Computed values

amorphous SiO2 with 4.1 OH per nm², tetrakis(dimethylamido)hafnium adsorbed on a full inhibitor layer of trimethoxy(propyl)silane (bound by Si(nPr)(OMe)3 + H* → SiC5H13O2* + CH4O; 2.8 per nm²), less one molecule per cell,, 1.45 nm² cell by rev-vdW-DF2//r²SCAN+rVV10 (remark: not checked against measurements; one patch of a glass that a learned potential made; the slab has a lower form) → molecular adsorption energy (negative if bound) -0.75 eV
amorphous Si3N4 film surface with NH2 and NH site densities of 4.3 and 4.3 nm⁻², respectively, bis(ethylcyclopentadienyl)ruthenium adsorbed on a full inhibitor layer of CF3COOH (bound by CF3COOH + NH2* → C2O2F3* + NH3; 3.4 per nm²), less one molecule per cell,, simulation cell cross-section 1.16 nm² by optB88-vdW//r²SCAN+rVV10 (remark: not checked against measurements; one patch of a glass that a learned potential made; the slab has a lower form) → molecular adsorption energy (negative if bound) -1.12 eV